Computed values

rev-vdW-DF2 predicts that the reaction Ni(tmeda)Cl2* + SiI3* → Ni(tmeda)Cl* + SiClI3* on Ni/Si-terminated NiSi(010) (axes b < a < c) (tmeda: tetramethylethylenediamine) (remark: the surface itself rearranges; a reactant or product has no intact minimum; further bonds break past the saddle) has a Ni-Cl separation at the saddle point for the dissociating bond of 2.58 angstrom, a chlorine-silicon distance in the activated complex (bond being formed) of 3.20 angstrom, a ν_imag of the transition state (magnitude, slab frozen) of 36 1/cm, a q_Bader(ads) at the TS of -0.76 e and a zero-point energy correction to the forward activation energy of 0.01 eV.